Computed values

1. Mo₅Ag (space group C2/m), Ag_{Mo}× center (site 3 of 3), 36-atom simulation cell: HSE06 density of electronic states g(E) within roughly 0.4 eV on either side of the Fermi level 0.468 states/eV per atom